Crystal & Space group & Case & Functional & Remark & Result \\
\hline
hexagonal boron nitride & - & Be dopant on a B site adjacent to a N monovacancy, +2 charge state, lattice parameters fixed at experimental values & r2SCAN & such values missed their lab check, which had only other elements & B 1s binding energy shift from the defect-free crystal in the initial-state approximation, for one atom 3.5 Å from the defect centre (lower value of 2 site types at this distance) 1.77 eV; initial-state ΔE$_B$(B 1s) w.r.t. perfect crystal (one atom at r = 3.5 Å from defect center, higher-valued of 2 site types at this r) 2.30 eV; B 1s binding energy shift relative to defect-free bulk in the initial-state approximation (single atom 3.6 Å from the defect centre) 0.99 eV; B 1s binding energy shift relative to defect-free bulk in the initial-state approximation (single atom 3.8 Å from the defect centre) 2.38 eV; B 1s binding energy shift relative to defect-free bulk in the initial-state approximation (single atom 4.1 Å from the defect centre) 0.92 eV \\
cubic BAs & F-43m & As on B's site next to As on B's site, charge 0 & r2SCAN & such values missed their lab check, which had only other elements; one k-point can split like atoms by about 0.3 eV & initial-state B 1s core-level binding-energy shift relative to the perfect crystal, averaged over 2 atoms 3.0 Å from the defect center 0.12 eV; initial-state B 1s core-level binding-energy shift relative to the perfect crystal, averaged over 2 atoms 3.2 Å from the defect center -0.12 eV; B 1s binding energy shift relative to defect-free bulk in the initial-state approximation (single atom 3.8 Å from the defect centre) 0.16 eV; initial-state B 1s core-level binding-energy shift relative to the perfect crystal, averaged over 2 atoms 3.9 Å from the defect center 0.11 eV \\